First-principles data

With r²SCAN+rVV10 with HSE06 band edges, we obtain for P-4m2 HgCdTe2(001) [zincblende (100)] on Pnma Ca2Ge(100) a valence-band edge of HgCdTe₂ above that of Ca₂Ge of -1.07 eV and a conduction-band edge of HgCdTe₂ above that of Ca₂Ge of -1.33 eV.
Calculations on hexagonal BeO(101̄0)/InSe(0001) [P6₃/mmc] with r²SCAN+rVV10 yield an ideal work of separation (W_sep) of 0.285 J/m², a shortest distance across the interface of 3.09 Å and an interface dipole (ID) of -0.0246 eV.
Calculations on Ag(001) on BaO-ended BaTiO3(001) (cubic perovskite structure) with r²SCAN+rVV10 yield an equilibrium interfacial distance d_0 of 3.36 Å.
Calculations on R-3m RbPrSe2(0001) on I-42d CuBS2(103) with r²SCAN+rVV10 with HSE06 band edges (remark: 4f levels left out) yield a valence-band edge of RbPrSe₂ above that of CuBS₂ of 2.07 eV and a conduction-band edge of RbPrSe₂ above that of CuBS₂ of 1.85 eV.
With r²SCAN+rVV10, we obtain for β-K₂SO₄(001)/tetragonal K₂HgO₂(101) an ideal work of separation (W_sep) of 0.557 J/m², a shortest distance across the interface of 2.63 Å and an interface dipole (ID) of 0.178 eV.
Calculations on tetragonal AlInP₂(100) [zincblende (110)]/hexagonal K₃P(0001), lattice match 2 with r²SCAN+rVV10 yield an ideal work of separation (W_sep) of 0.676 J/m², a shortest distance across the interface of 2.56 Å and an interface dipole (ID) of 2.42 eV.
Calculations on a MgAl₂S₄/In2Se3-tet heterobilayer with r²SCAN+rVV10 with HSE06 band edges yield a conduction-band edge of MgAl₂S₄ above that of In₂Se₃-tet of 1.06 eV.
Calculations on vacancy-ordered double perovskite Cs₂ZrCl₆(110) on hexagonal NaO(101̄0) with r²SCAN+rVV10 with HSE06 band edges yield a valence-band edge of Cs₂ZrCl₆ above that of NaO of -2.03 eV and a conduction-band edge of Cs₂ZrCl₆ above that of NaO of -1.09 eV.
Calculations on trigonal calcium iodide (CaI₂) in P3̄m1, trigonal with r²SCAN+rVV10 yield a net magnetization of 0.00 μB per atom.
Calculations on cubic BN(111)A with a MAX-phase Ti₂AlN(0001) overlayer, lattice match 4 with r²SCAN+rVV10 with HSE06 band edges (remark: this method failed a lab check: a barrier's change between two metals on one substrate) yield an electron Schottky barrier of 3.18 eV and a hole Schottky barrier of 2.62 eV.
With r²SCAN+rVV10, we obtain for ML InSe on a 1T-TaSe₂ electrode a work of separation without relaxation of 0.247 J/m², a monolayer–substrate separation of 3.39 Å, a contact work function of 4.84 eV and a change in vacuum level upon adsorption of the 2D material of -0.00484 eV.
Calculations on cubic NaCl(100) on palmierite-type Ba₃P₂O₈(0001) with r²SCAN+rVV10 with HSE06 band edges yield a valence-band edge of NaCl above that of Ba₃P₂O₈ of -1.07 eV and a conduction-band edge of NaCl above that of Ba₃P₂O₈ of -1.45 eV.
With r²SCAN+rVV10, we obtain for a WSi₂N₄/SbI₃ heterobilayer an interlayer binding energy of 13.8 meV Å⁻², an interlayer distance d of 3.54 Å and an interfacial dipole shift of -0.0565 eV.
Calculations on a Ga₀.₇₅In₀.₂₅As/In₀.₂₅Al₀.₁₈₇₅Ga₀.₅₆₂₅As heterostructure grown on GaAs(001) with HSE06 + spin-orbit coupling yield a conduction-band edge of In0.25Al0.1875Ga0.5625As above that of Ga0.75In0.25As of 0.210 eV, a valence-band edge of Ga0.75In0.25As above that of In0.25Al0.1875Ga0.5625As of 0.105 eV, a calculated bandgap of Ga0.75In0.25As of 0.950 eV and a calculated bandgap of In₀.₂₅Al₀.₁₈₇₅Ga₀.₅₆₂₅As of 1.26 eV.
With r²SCAN+rVV10, we obtain for P-3m1 Sc2C(0001) on Fm-3m Cu(111), fit 2 an ideal work of separation (W_sep) of 3.33 J/m², a shortest distance across the interface of 2.59 Å and a contact potential difference V_CPD of -0.691 eV.
With a dielectric-dependent hybrid + spin-orbit coupling, we obtain for β-Al0.25Ga1.75O3/β-Al0.75Ga1.25O3 on β-Al0.5In0.25Ga1.25O3(001) (remark: this method failed a lab check: barrier for holes) a valence-band edge of β-Al₀.₂₅Ga₁.₇₅O₃ above that of β-Al₀.₇₅Ga₁.₂₅O₃ of 0.0387 eV.
With r²SCAN+rVV10, we obtain for cubic CoGa(110)/L12 Ni₃Si(110) an ideal work of separation (W_sep) of 3.81 J/m², a shortest distance across the interface of 2.31 Å and a contact potential difference V_CPD of 0.533 eV.
With r²SCAN+rVV10, we obtain for bcc Na(100)/trigonal Sc₂C(0001), lattice match 2 a shortest distance across the interface of 3.36 Å and a contact potential difference V_CPD of -1.58 eV.
With r2SCAN, we obtain for a (100)-oriented monoclinic intermetallic TiW₄ surface in C2/m, monoclinic a work function φ of 3.87 eV.
Calculations on hexagonal Ru(101̄0)/tetragonal CuGaSe₂(101) with r²SCAN+rVV10 (remark: this method failed a lab check: work of separation) yield an ideal work of separation (W_sep) of 2.43 J/m².
Calculations on a PtSeS/GeSe heterobilayer with r²SCAN+rVV10 yield an interlayer binding energy of 19.6 meV Å⁻², an interlayer distance d of 3.13 Å and an interfacial dipole shift of 0.303 eV.
Calculations on monoclinic MoO₂(101̄)/wolframite-type NiWO₄(120) with r²SCAN+rVV10 (remark: this method failed a lab check: work of separation) yield an ideal work of separation (W_sep) of 1.08 J/m².
Calculations on monoclinic LaNbO₄(221̄)/cubic Si(111) with r²SCAN+rVV10 yield a shortest distance across the interface of 1.71 Å.
With r²SCAN+rVV10 with HSE06 band edges, we obtain for Pm-3m RuAl(100) on Pmn21 AgCu2PS4(010) (remark: this method failed a lab check: a barrier's change between two metals on one substrate) an electron Schottky barrier of 1.61 eV and a hole Schottky barrier of 0.883 eV.